ordered NaTa₀.₅Nb₀.₅O₃ (112̄0) [R3̄, rhombohedral], 5.5-Å-thick slab / DFT (PBE) / electron affinity 2.44 eV
tetragonal HfO₂ (100), 8.9-Å-thick slab / HSE06@PBE / electron affinity 1.36 eV; vs experiment: HfO2 (phase not stated): electron affinity = 2.7 eV
HfSiO₄ (010) [Cmmm, orthorhombic], 6.5-Å-thick slab / HSE06@PBE / electron affinity 4.60 eV
wurtzite AlN (101̄0) [P6₃mc, hexagonal], 16.3-Å-thick slab / DFT (r2SCAN) / electron affinity 2.53 eV; vs experiment: AlN (wurtzite, P63mc): electron affinity = 1.9 eV (298 K)
ScAlN2 [I41/amd], (001) surface, 6.3 Å film / LAK / electron affinity 2.12 eV
ordered Ge₀.₇₅Si₀.₂₅ (112̄0) [R3m, rhombohedral], H-passivated thin film, t = 5.9 Å / DFT (r2SCAN) / electron affinity 3.04 eV
ordered AlP₀.₂₅As₀.₂₅Sb₀.₅ (010) [Cm, monoclinic], 8.3-Å-thick slab / DFT (r2SCAN) / electron affinity 4.13 eV
MoS₂, neutral S monovacancy in a sheet, +1.2% in-plane biaxial strain, 36-atom supercell / DFT (PBEsol) / electron affinity 4.81 eV
ordered Ga₀.₅Al₀.₅N, (112̄0)-oriented slab, thickness ≈ 8 Å, In substituted for the outermost Al / HSE06@PBE / electron affinity 3.77 eV
Ga3AsSb2 [I-4m2], (100) surface, 6.3 Å film / hybrid DFT (HSE06) / electron affinity 4.49 eV
diamond cubic Sn (001), H-passivated thin film, t = 13.1 Å / DFT (PBE) / electron affinity 4.38 eV
Al3Sb2As [P3m1], (11-20) surface, 4.3 Å film / DFT (PBE) / electron affinity 3.69 eV
Sn3Se3S2O, sheet / DFT (PBEsol) / electron affinity 4.99 eV
GeBi₂Te₄ [R3̄m, rhombohedral], nanosheet, 1 monolayer / vdW-DF-cx / electron affinity 4.13 eV
PtTe₂, nanosheet / hybrid DFT (HSE06) / electron affinity 3.88 eV
MgHf₂O₅ (001) [Cmcm, orthorhombic], 15.5-Å-thick slab / HSE06@PBE / electron affinity 1.46 eV